DFT results

We ran HSE06 hybrid DFT on Br6Ca3O (No. 147) and found that its calculated band gap is 4.50 eV.
When Ba4Ge3O10 (No. 5) is calculated with r2SCAN meta-GGA, the mean surface energy of the equilibrium shape is 0.59 J/m² and the elongation of the equilibrium shape is 1.1.
When K6Ir2O9 (potassium iridium oxide) (No. 59) is calculated with r2SCANh, the net magnetic moment is 0.00 μB/atom.
We ran r2SCAN meta-GGA on NaLiCaI4 (sodium lithium calcium iodide) (No. 62) and found that its density is 3.65 g/cm³, its energy above competing phases is 19 meV/atom and its cohesive energy is 2.99 eV/atom.
We ran r2SCAN meta-GGA on Li2CaMo6Se8 (P-1) and found that its volume is 19.9 Å³/atom.
When the (103) face of AcCo2Si2 (actinium cobalt silicide) (No. 129) is calculated with r2SCAN meta-GGA, the work function is 3.72 eV.
We ran HSE06 hybrid DFT on Sr2BiInO6 (strontium bismuth indium oxide) (No. 14) and found that its calculated band gap is 2.20 eV.
We ran r2SCAN meta-GGA on ZrO2 (zirconium oxide) (No. 137) and found that its formation energy is -3.71 eV/atom. In experiments on ZrO2 (phase not stated), the formation enthalpy is -1101.3 kJ/mol (298 K).
When the (010) AcClS surface (No. 61) is calculated with r2SCAN+rVV10, the surface energy is 0.43 J/m2.
We ran band alignment in G0W0 (on r2SCAN's bands) on the (100) face of Pb3HfO8 (lead hafnium oxide) (No. 3) and found that its ionisation energy by G0W0 at the most stable face is 7.20 eV and its electron affinity by G0W0 is 5.39 eV.
We ran GGA-PBEsol on Ta3CrC4 (tantalum chromium carbide) (No. 221) and found that its shear modulus is 215 GPa and its Young's modulus is 528 GPa.
We ran HSEsol on pyrite-type MgTe2 and found that its formation energy is -0.72 eV/atom.
When CoMnO4 (cobalt manganese oxide) (No. 26) is calculated with r2SCAN+U+rVV10, the bulk modulus is 78 GPa.
We ran r2SCAN meta-GGA on CaScHf3N5 (calcium scandium hafnium nitride) (No. 160) and found that its calculated band gap is 0.00 eV.
We ran r2SCAN meta-GGA on Ta2Fe3Co4Pd9 (P4/mmm) and found that its shear modulus is 78 GPa and its Young's modulus is 206 GPa.
When AgAs2Cr2S4 (No. 164) is calculated with r2SCAN meta-GGA (remark: the magnetic order is undecided), the net magnetic moment is 0.62 μB/atom.
When MgZnBe2Te4 (magnesium zinc beryllium telluride) (No. 82) is calculated with r2SCAN+rVV10, the density is 4.88 g/cm³, the energy above competing phases is 31 meV/atom and the cohesive energy is 3.25 eV/atom.
When the (100) GaN4PZn2 surface (No. 4) is calculated with r2SCAN meta-GGA, the surface energy is 1.54 J/m2.
When YNiGe (yttrium nickel germanide) (No. 194) is calculated with r2SCAN meta-GGA, the volume is 18.6 Å³/atom.
We ran r2SCAN meta-GGA on Ti4Ta3Hg2B12 (titanium tantalum mercury boride) (No. 164) and found that its density is 9.71 g/cm³, its energy above competing phases is 92 meV/atom, its cohesive energy is 6.44 eV/atom and its states at Fermi level is 0.26 per eV per atom.
When CuTe (copper telluride) (No. 160) is calculated with r2SCAN+rVV10, the bulk modulus is 37 GPa.
When AlHfF7 (aluminum hafnium fluoride) (No. 62) is calculated with r2SCAN meta-GGA, the volume is 12.2 Å³/atom.
We ran r2SCAN meta-GGA on HLuO2 (No. 87) and found that its density is 6.14 g/cm³, its energy above competing phases is 72 meV/atom and its cohesive energy is 5.85 eV/atom.
When CoRuAlSi (cobalt ruthenium aluminum silicide) (No. 216) is calculated with r2SCAN meta-GGA, the largest atomic moment is 0.56 μB, the magnetisation is 0.00 T, the size of the spin polarisation at Fermi level is 0.00 % and the lead of parallel spins over the best other order is -17 meV per magnetic atom.
We ran HSE06+D3 on Mo5S36Se6W4 (No. 143) and found that its formation energy is -0.44 eV/atom.
We ran GGA-PBEsol on Ru10Ir17 (F-43m) and found that its formation energy is -0.01 eV/atom.
When C40 Al2W is calculated with HSE06 hybrid DFT, the volume is 15.2 Å³/atom.
When GaH2O4Tl (No. 11) is calculated with HSE06+D3, the net magnetic moment is 0.00 μB/atom.
When Li2WN2 (lithium tungsten nitride) (No. 194) is calculated with r2SCAN meta-GGA, the shear modulus is 136 GPa and the Young's modulus is 313 GPa.
When the (001) surface of Ta5Se2 (I4/mmm) is calculated with RPBE, the adsorption energy of H by RPBE is 0.48 eV, the adsorption energy of N by RPBE is 0.65 eV and the adsorption energy of H less that of N by RPBE is -0.17 eV.
We ran r2SCAN+rVV10 on AgAuMg4Rh2Sb4 (No. 82) and found that its shear modulus is 31 GPa and its Young's modulus is 84 GPa.
We ran r2SCANh on CuAu-ordered GaInP2 and found that its formation energy is -0.45 eV/atom.